* Rh5Y in P6/mmm: DFT-r2SCAN density ρ 10.02 g/cm³, density of states at the Fermi level 1.22 per eV per atom
* SbOF in R3: r²SCAN+D4 density ρ 4.48 g/cm³
* FeSbF6 in R-3: r²SCAN+U density ρ 4.04 g/cm³, formation energy ΔEcp relative to the most competing phases 97 meV per atom
* layered antiperovskite Li7O2Br3 in I4/mmm: r²SCAN+rVV10 density ρ 3.24 g/cm³, formation energy ΔEcp relative to the most competing phases 18 meV per atom, cohesive energy (E_coh) 3.64 eV atom⁻¹
* CaKF3 in R-3c: DFT-r2SCAN density ρ 2.71 g/cm³, formation energy ΔEcp relative to the most competing phases 8 meV per atom, cohesive energy (E_coh) 4.82 eV atom⁻¹; vs experiment: CaKF3 (Pnma): density 2.67 g/cm³ (single crystal, laser host, lightly Yb-doped)
* Ag2TeBr6 in R-3: r²SCAN+D4 density ρ 5.12 g/cm³
* PtNa2H2 in Immm: DFT-r2SCAN density ρ 5.85 g/cm³, formation energy ΔEcp relative to the most competing phases 9 meV per atom, cohesive energy (E_coh) 2.87 eV atom⁻¹, density of states at the Fermi level 0.10 per eV per atom
* Ga8Co3Y3 in Immm: DFT-r2SCAN density ρ 6.97 g/cm³, formation energy ΔEcp relative to the most competing phases 45 meV per atom, cohesive energy (E_coh) 4.03 eV atom⁻¹, density of states at the Fermi level 0.33 per eV per atom
* Nb3C2S2 in R-3m: DFT-r2SCAN density ρ 5.76 g/cm³, cohesive energy (E_coh) 6.66 eV atom⁻¹, density of states at the Fermi level 0.466 per eV per atom
* NH4OF5 in C2: DFT-r2SCAN density ρ 1.72 g/cm³, formation energy ΔEcp relative to the most competing phases -10 meV per atom, cohesive energy (E_coh) 3.26 eV atom⁻¹
* AlMgLi2 in F-43m: DFT-r2SCAN density ρ 1.48 g/cm³, formation energy ΔEcp relative to the most competing phases 26 meV per atom, density of states at the Fermi level 0.29 per eV per atom
* LiCs2SbCl6 in Fm-3m: r²SCAN+rVV10 density ρ 3.57 g/cm³, formation energy ΔEcp relative to the most competing phases -3 meV per atom, cohesive energy (E_coh) 3.25 eV atom⁻¹
* PtBa4Se3 in R-3m: r²SCAN+rVV10 density ρ 5.81 g/cm³, formation energy ΔEcp relative to the most competing phases 51 meV per atom, cohesive energy (E_coh) 4.85 eV atom⁻¹
* CdP2 in Pna21: DFT-r2SCAN density ρ 4.13 g/cm³, formation energy ΔEcp relative to the most competing phases -45 meV per atom, cohesive energy (E_coh) 2.82 eV atom⁻¹; vs experiment: density 4.19 g/cm³ (α, single crystal, directly measured density)
* Hf6FeIn2 in P-62m: DFT-r2SCAN density ρ 12.00 g/cm³, formation energy ΔEcp relative to the most competing phases 16 meV per atom, cohesive energy (E_coh) 5.48 eV atom⁻¹, density of states at the Fermi level 0.85 per eV per atom
* SiO2 in Pna21: DFT-r2SCAN density ρ 1.94 g/cm³, formation energy ΔEcp relative to the most competing phases 16 meV per atom, cohesive energy (E_coh) 6.46 eV atom⁻¹; vs experiment: SiO2 (amorphous, fused quartz fiber): density 2.2 g/cm³; SiO2 (amorphous, silica glass): cohesive energy 6.42 eV per atom (mean atomisation enthalpy)
* Ga6Zn2YP8 in R-3m: DFT-r2SCAN density ρ 4.28 g/cm³, formation energy ΔEcp relative to the most competing phases 41 meV per atom, density of states at the Fermi level 0.14 per eV per atom
* CuAc2 in P-3m1: DFT-PBE density ρ 7.97 g/cm³, formation energy ΔEcp relative to the most competing phases 32 meV per atom, cohesive energy (E_coh) 3.70 eV atom⁻¹, density of states at the Fermi level 1.20 per eV per atom
* SnMgK2I6 in P312: r²SCAN+rVV10 density ρ 3.74 g/cm³, formation energy ΔEcp relative to the most competing phases 51 meV per atom, cohesive energy (E_coh) 2.74 eV atom⁻¹
* TiCaB4 in P6/mmm: DFT-PBE density ρ 3.56 g/cm³, formation energy ΔEcp relative to the most competing phases 99 meV per atom, cohesive energy (E_coh) 5.96 eV atom⁻¹, density of states at the Fermi level 0.35 per eV per atom
* AlNaSi in P4/nmm: DFT-r2SCAN density ρ 2.10 g/cm³, formation energy ΔEcp relative to the most competing phases -102 meV per atom, cohesive energy (E_coh) 3.26 eV atom⁻¹, density of states at the Fermi level 0.13 per eV per atom
* ZnLuSiAs in P4/nmm: DFT-r2SCAN density ρ 7.80 g/cm³, formation energy ΔEcp relative to the most competing phases 305 meV per atom, cohesive energy (E_coh) 3.88 eV atom⁻¹, density of states at the Fermi level 0.23 per eV per atom
* K3SbSe4 in I-43m: r²SCAN+rVV10 density ρ 3.70 g/cm³, formation energy ΔEcp relative to the most competing phases -29 meV per atom, cohesive energy (E_coh) 3.07 eV atom⁻¹
* Zr2CoCu in Fm-3m: DFT-r2SCAN density ρ 7.46 g/cm³, formation energy ΔEcp relative to the most competing phases 43 meV per atom, cohesive energy (E_coh) 5.20 eV atom⁻¹, density of states at the Fermi level 0.64 per eV per atom